Calculated properties

crystal	symmetry	system	method	formation energy [eV atom⁻¹]
Ni8V	I4/mmm	-	DFT (PBEsol)	-0.14
LiPbI3	P21/m	-	DFT (r2SCAN)	-1.00
AlCu3Ti	Cmcm	-	DFT (r2SCAN)	-0.25
C5Hf5Zr	Cm	-	DFT (r2SCAN)	-1.03
Rb2Bi4Se7	P21/m	-	DFT (r2SCAN)	-0.74
Li2GeS3	P61	-	DFT (r2SCAN)	-1.03
CuGa4Pd3	R3	-	DFT (r2SCAN)	-0.51
NaLa8Ag7O16	P-1	-	r2SCANh	-2.44
Ag7Ga5	C2/m	-	DFT (PBEsol)	-0.04
Ga16Ge8OS7	I-4	-	r2SCANh	-0.40
TiMoIr6	Fm-3m	-	DFT (r2SCAN)	-0.59
MnSiF6	R-3	-	hybrid DFT (HSE06)	-3.20
KCuZrS3	Cmcm	-	DFT (r2SCAN)	-1.50
B8CCo9Ga	Cmcm	no spin	DFT (r2SCAN)	-0.03
Mg2CdZnSe4	I-42m	-	DFT (r2SCAN)	-1.13
HfTi3	P6_3/mmc	-	DFT (r2SCAN)	0.03